First-principles data

H₂O* → OH* + H* step on an Ru(0001) slab with 3.1 Me-amd per nm² already adsorbed, 1.59 nm² cell, Me-amd: N,N'-dimethylacetamidinate by optB88-vdW//rev-vdW-DF2 (remark: the same calculation in rev-vdW-DF2 missed its lab check on clean surfaces' barriers; the clean surface's cell may differ in width) -> change in apparent activation energy relative to the clean surface, both measured from the gas phase -0.25 eV